When a Si atom (bonded to 2 O at 1.62 Å and 2 N at 1.74 to 1.77 Å; 2.1 Å into the amorphous SiO2 from the interface) in a stack of model of the nitrided Si(110)–SiO2 interface is calculated with PBEsol ΔSCF on HSE06 geometries (remark: atoms' shifts narrowly missed their lab check; one small model of the interface; the frozen core made Si's shifts 12% too large in test molecules; includes this model's interface dipole), the core-level Si 2p binding-energy shift (relative to the mean line inside the Si) is 2.89 eV, the initial-state part of the Si 2p shift (relative to the mean line inside the Si) is 1.25 eV and the final-state (screening) part of the Si 2p shift (relative to the mean line inside the Si) is 1.64 eV. When a Si atom (bonded to 1 O at 1.66 Å and 3 C at 1.78 to 1.94 Å; 1.8 Å from the defect's centre; 0.1 Å into the 4H-SiC from the interface) at a C dangling bond (backed by three Si) (charge -1; 0.2 Å into the 4H-SiC from the interface) in a stack of 4H-SiC(1-100) with an overlayer of SiO2 is calculated with r²SCAN ΔSCF on HSE06 geometries (remark: atoms' shifts narrowly missed their lab check; one small model of the interface; the frozen core made Si's shifts 12% too large in test molecules), the core-level Si 2p binding-energy shift (relative to the same atom without the defect) is -1.15 eV. We ran r²SCAN ΔSCF on a platinum substitutional (PtSi) in diamond cubic silicon (charge 0, atom: Si with 1 Pt at 2.34 Å and 3 Si at 2.34 to 2.39 Å, 2.3 Å from the defect) (remark: such values missed their lab check; the ground state's spin is unsure; one k-point can split like atoms by about 0.3 eV; the frozen core may make Si's shifts 10 to 20% too large) and found that its core-level Si 2p binding-energy shift (relative to the perfect crystal) is 0.12 eV, its initial-state part of the Si 2p shift (relative to the perfect crystal) is 0.33 eV and its final-state (screening) part of the Si 2p shift (relative to the perfect crystal) is -0.21 eV.